a periodic (101) heterostructure of rutile-structured TiO₂ and GeO₂ (3/1 cation-layer stacking, stress-free) was studied in r2SCAN+rVV10 (remark: not checked against measurements), where its ΔE relative to 0.75 TiO₂ (rutile) + 0.25 GeO₂ (rutile) equals 54.9 meV per formula unit.